First-principles data

[DFT-HSE06] diamond cubic silicon [No. 227], substitutional Pt, charge -1, spin 1/2, about C1 symmetry, nucleus: Si with 4 Si at 2.35 to 2.36 Å, 3.73 Å from the atom with the most spin (remark: not the lowest state that a search found; the ground state is unsure; the isotropic part lacks core polarization): isotropic ²⁹Si hyperfine coupling a = -32.8 MHz, axial ²⁹Si hyperfine coupling b (A∥ = a + 2b) = -3.58 MHz